First-principles data

formula & symmetry & case & method & remark & avg. Fermi velocity vF [10⁵ m/s] \\
\hline
MnPd & P6̄m2 & - & PBEsol & not the ground state; doubtful & 4.967 \\
ZrHg₃ & Pm3̄m & - & PBE & doubtful & 3.698 \\
AgGa & Pm3̄m & - & PBEsol & doubtful & 11.35 \\
InSnTe₂ & P4/mmm & under biaxial strain of -1% in the (001) plane & WC & - & 5.985 \\
hcp Mg & P63/mmc & at 3 GPa & LDA (VWN) & - & 9.995 \\
NiMg & Pm3̄m & - & PBE & doubtful & 4.060 \\
tellurium & C2/m & - & PBE+D3(BJ) & doubtful & 8.308 \\
CuMo₃ & R3̄m & - & vdW-DF-cx & doubtful & 4.193 \\